DFT results

crystal & symmetry & case & theory & remark & result \\
\hline
Si & - & substitutional zinc dopant next to a substitutional boron dopant & HSE06 hybrid DFT & - & net spin moment at charge -1 0 μ_B; net spin moment at charge -2 1 μ_B \\
KCl & - & neutral missing chlorine atom, q = 0, unpaired electrons: 1 & HSE06 hybrid DFT & this method missed its lab check & formation energy with the chemical potential set to half the energy of a free Cl$_{2}$ molecule 4.67 eV \\
TiSi & Cmcm & dilute boron replacing silicon & r2SCAN meta-GGA & - & E$_{sol}$ at the solubility limit 1.00 eV; solute relaxation volume -8.5 Å³ per solute atom; E$_{bind}$ of the solute with its most strongly bound neighboring vacancy -0.01 eV \\
CdBe$_{2}$Se$_{3}$ & Fdd2 & fluorine replacing selenium, 16b lattice site, (x, y, z) = (0.03, 0.42, 0.62), growth limit where this defect forms most easily & r2SCAN with HSE06 band edges & further charges may be stable & defect formation energy with E$_{F}$ halfway between the VBM and CBM 1.87 eV \\